First-principles data

Compound  Space group  System  Theory  Remark  Smallest bond length r(C–C) in the defect center [angstrom]
4H-SiC  P63mc  C on Si's site next to Mg on Si's site, 4H polytype, charge 0, C1 but nearly Cs symmetry  PBEsol at r²SCAN's lattice  the ground state's spin is unsure  1.429